Simulation summary

Ti6AlSb2 (space group P-62m)
functional: SevenNet-l3i5 (machine-learned potential)
remark: doubtful: it relaxed to a cell whose proportions differ from the given one's by over 8%
single-crystal elastic constant C44: 51.05 GPa
Voigt-Reuss-Hill Poisson ratio ν_VRH: 0.408
polycrystalline longitudinal elastic wave velocity v_l: 5.089 km/s
transverse wave speed c_T in a polycrystalline solid: 2.003 km/s
Debye characteristic temperature from elastic data: 256.9 K

RhAuSn2 (space group P-3m1, #164)
functional: rMS-RPBEl
DOS near E_F (about ±0.2 eV): 0.422 states/eV per atom